1. HgIBr (Cmc21): at 0 K, r²SCAN+rVV10 maximum r_ij^S 4.64 pm/V, largest product of refractive index cubed and clamped Pockels coefficient 45.6 pm/V, clamped (n³r/ε)_max with ε along the field 7.83 pm/V